Calculated properties

## LiGaO2 in Pna21, -0.5% biaxial strain in the (010) plane
PBE results
hole effective mass (harmonic mean over directions): 1.148 m0
ΔE vs. the undeformed cell: 0.363 meV per atom
average in-plane stress (tensile positive): -0.793 GPa